| Compound | Space group | Case | Method | Result |
|---|---|---|---|---|
| Ru4CuAl5 | P4/mmm | +1.5% uniaxial strain along [100] | AM05 | density of states within about 0.2 eV of the Fermi level 0.609 states/eV per atom |
| HgZn5S5Se | P3m1 | -2.4% strain along [0001], no Poisson relaxation | LDA | energy relative to the unstrained cell 5.916 meV/atom; uniaxial stress, positive in tension -3.777 GPa |